Computed values

| crystal | system | functional | remark | BDE at 0 K [eV] |
|---|---|---|---|---|
| dissociation of SCl<sub>3</sub> into SCl<sub>2</sub> and Cl in the gas phase | - | CCSD(T)//ωB97X-D3(BJ) | not checked against measurements | 0.60 |
| dissociation of TeO<sub>2</sub> into TeO and O in the gas phase | - | ωB97M-V//ωB97X-D3(BJ) | not checked against measurements | 3.57 |
| the gas-phase dissociation AlH2(NHtBu) → AlH(NHtBu) + H | - | CCSD(T)//ωB97X-D3(BJ) | not checked against measurements | 3.64 |
| the gas-phase dissociation WCl5(OMe2) → WCl5 + Me2O | - | B2GP-PLYP-D3(BJ)//ωB97X-D3(BJ) | not checked against measurements | 0.90 |
| gas-phase dissociation InH2(iPr) → InH(iPr) + H | - | CCSD(T)//ωB97X-D3(BJ) | not checked against measurements | 2.97 |
| the gas-phase dissociation NbF5(NH3) → NbF4(NH3) + F | - | r²SCAN-D4//ωB97X-D3(BJ) | not checked against measurements | 5.71 |
| unimolecular gas-phase decomposition of ZrF<sub>2</sub>(OH)<sub>2</sub> to ZrF<sub>2</sub>(OH) + OH | - | r²SCAN-D4//ωB97X-D3(BJ) | not checked against measurements | 5.36 |
| the gas-phase dissociation TaOF2 → TaOF + F | - | B2GP-PLYP-D3(BJ)//ωB97X-D3(BJ) | not checked against measurements | 6.74 |
| the gas-phase dissociation CHF=CH → CHFC + H | parent molecule: 2-fluorovinyl radical | B2GP-PLYP-D3(BJ)//ωB97X-D3(BJ) | not checked against measurements | 4.07 |
| dissociation of BF<sub>2</sub>(NH<sub>3</sub>) into BF(NH<sub>3</sub>) and F in the gas phase | - | PBE0-D3(BJ)//ωB97X-D3(BJ) | not checked against measurements; a ligand is only loosely held, with no true bond | 5.81 |
| the gas-phase dissociation CF3CF2CHF2 → C2F5 + CHF2 | parent molecule: 1,1,1,2,2,3,3-heptafluoropropane | PBE0-D3(BJ)//ωB97X-D3(BJ) | not checked against measurements | 3.65 |
| dissociation of ZrBr<sub>4</sub> into ZrBr<sub>3</sub> and Br in the gas phase | - | PBE0-D3(BJ)//ωB97X-D3(BJ) | not checked against measurements | 4.20 |
| unimolecular gas-phase decomposition of C<sub>2</sub>H<sub>3</sub>Cl to CHCl + CH<sub>2</sub> | parent molecule: chloroethylene | B2GP-PLYP-D3(BJ)//ωB97X-D3(BJ) | not checked against measurements; a ground state's spin is unsure | 7.06 |
| bond breaking in a free SrBr molecule to give neutral Sr and Br atoms | - | CCSD(T)//ωB97X-D3(BJ) | not checked against measurements | 3.55 |
| dissociation of TeBr<sub>4</sub> into TeBr<sub>3</sub> and Br in the gas phase | - | ωB97M-V//ωB97X-D3(BJ) | not checked against measurements | 1.71 |
| bond breaking in a free HfO molecule to give neutral Hf and O atoms | - | ωB97M-V//ωB97X-D3(BJ) | not checked against measurements; includes a large, rough spin-orbit shift; an atom's spin-orbit lowering may be too small | 8.20 |